optB88-vdW predicts that NbWMoS6 in Cm, no. 8 (remark: doubtful: it includes the strain energy of another functional's geometry) has an energy of formation of -1.17 eV per atom.

r²SCAN gives Cd3MgS2Te2 in R3m a hole mass (harmonic mean over directions) of 0.320 m_e, a shear modulus (Hill average) of 15.36 GPa, a Young's modulus (Hill average) of 41.56 GPa, an elastic constant C11 of 71.93 GPa and an elastic constant C12 of 35.21 GPa.

PBEsol gives CaCrCl6 in R-3, no. 148 a transverse speed of sound in a polycrystal of 2.140 km/s and an elastic Debye temperature of 249.5 K.

sX-LDA predicts that CuAsO4 in C2/m, no. 12 has a calculated smallest direct gap of 2.698 eV.

PBEsol predicts that Be2HgSe3 in Cc, no. 9 has a mean electron mass of 0.18 electron masses.

BEEF-vdW gives cubic ScPb2TaO6 an energy of formation of -2.43 eV per atom.

HSE06+D3 gives C2N4O4Te3 in C2/c, no. 15 (+1% [100] uniaxial strain) a volume of 18.9 Å³ per atom.

r2SCAN+D3(BJ) gives WSSe in P3m1, no. 156 (P3m1 atomic arrangement with 33% mixed pairs) an energy relative to the P3m1 order with 13% unlike pairs of -0.119 meV/atom.

PBEsol gives MgIn2Se4 in P-42m, no. 111 a shear modulus (Hill average) of 16.19 GPa, a Young's modulus (Hill average) of 41.68 GPa, an elastic constant C11 of 48.56 GPa, an elastic constant C12 of 32.40 GPa and an elastic constant C13 of 24.28 GPa.

r2SCAN-L gives Tl4HClBr2 in P2/m, no. 10 an energy of formation of -0.70 eV per atom.

BEEF-vdW gives FeTi2Si2 in P4/mbm (+0.5% biaxial strain in the (100) plane) a net moment of 0.19 μB per atom.

PBEsol predicts that AgHF2 in P6_3/mmc, no. 194 (+2.4% (0001) biaxial strain, out-of-plane dimension fixed) (remark: doubtful) has a hole mass (harmonic mean over directions) of 5.191 m_e.

r²SCAN gives W2V2STe7 in P3m1, no. 156 a net moment of 0.16 μB per atom.

PBEsol gives Ti3TaMg2C2 in P3m1, no. 156 an energy of formation of -0.48 eV per atom.

PBEsol predicts that Ti4RuCu3 in Pmm2, no. 25 has an energy of formation of -0.16 eV per atom.

LDA gives KSrBi in P4/nmm, no. 129 an energy of formation of -0.71 eV per atom.

vdW-DF2 gives Ba2Al2O5 in P4/mmm (at 20 GPa) a volume of 12.6 Å³ per atom.

r2SCAN+D3(BJ) gives γ-SeO2 in Pmc21 (-2% biaxial strain in the (001) plane) a hole mass (harmonic mean over directions) of 2.406 m_e, an energy relative to the unstrained cell of 4.007 meV/atom and a mean in-plane stress, positive in tension of -2.052 GPa.

r2SCAN+rVV10 predicts that SnPSe in Pnna, no. 52 (-3% (001) biaxial strain, out-of-plane dimension fixed) has a mean electron mass of 0.56 electron masses.

rMS-RPBEl gives MnCo2B4 in Immm, no. 71 (moments aligned in the same direction) a calculated band gap of 0.00 eV.

PBEsol predicts that In6GaBi in P4/mmm, no. 123 has a volume of 25.5 Å³ per atom.

MACE-MPA-0 (machine-learned potential) gives WOs2Ni in P4/mmm, no. 123 a volume of 13.7 Å³ per atom.

PET-OMat-S (machine-learned potential) predicts that Hf4CoNi3Si4 in Pmm2 has a lowest optical phonon at the zone centre (negative if imaginary) of -43.62 cm⁻¹.

PBEsol gives InGaSb2 in P3m1, no. 156 a bulk modulus of 46 GPa.

PBEsol gives SrLaAsSe in R3m, no. 160 a volume of 29.4 Å³ per atom.

r2SCAN+D3(BJ) predicts that C6H8N2 in P21/c (at 3 GPa) has a longest distance from N to its first shell of neighbours of 1.336 Å and a change in volume of -13.88 %.

PBEsol+DMFT gives Ti4MoSi3 in Cmmm, no. 65 (P = 2 GPa) a largest lasting moment of a d shell in the paramagnet of 0.167 μB, a largest instantaneous moment of a d shell of 1.681 μB and a mass enhancement of the quasiparticles of 1.175.

SevenNet-0 (machine-learned potential) predicts that Sn5Si8C in R3m, no. 160 (remark: doubtful: it relaxed to a cell whose proportions differ from the given one's by over 8%) has a lowest optical phonon at the zone centre (negative if imaginary) of 22.88 cm⁻¹.

rMS-RPBEl predicts that Ca2MgAu4Ga3 in P-4m2, no. 115 (remark: doubtful: it includes the strain energy of another functional's geometry) has an energy of formation of -0.64 eV per atom.

r²SCAN gives Hf5Fe4Au in P4/mmm an elastic constant C33 of 287.7 GPa, an elastic constant C44 of 71.07 GPa, a Poisson's ratio (Hill average) of 0.301, a longitudinal speed of sound in a polycrystal of 4.541 km/s, a transverse speed of sound in a polycrystal of 2.421 km/s and an elastic Debye temperature of 319.3 K.

MACE-MPA-0 (machine-learned potential) predicts that MgCdPd4Ga2 in P4/mmm, no. 123 has a lowest optical phonon at the zone centre (negative if imaginary) of 80.94 cm⁻¹.

r²SCAN gives Sr3Ga3Si2SbO14 in P321, no. 150 an onset of strong absorption (10 per μm) of 5.195 eV, a reflectance at 589 nm of 7.898 %, a refractive index at 589 nm of 1.782, an extinction coefficient at 589 nm of 0.000, a refractive index at 193 nm of 1.974 and an extinction coefficient at 193 nm of 0.170.